DD-PBE0 on HSE06 geometries run on BN (boron nitride) (F-43m), boron–nitrogen divacancy (VB–VN), charge +1, spin 1/2, about Cs symmetry, nucleus: B with 4 N at 1.52 to 1.59 Å, 1.52 Å from the atom with the most spin finished: ¹¹B isotropic HFCC = -17.8 MHz, b(¹¹B) (A∥ = a + 2b) = 2.53 MHz, CQ(¹¹B) = 0.43 MHz, spin density integrated over the atom's Voronoi cell = -0.008 electrons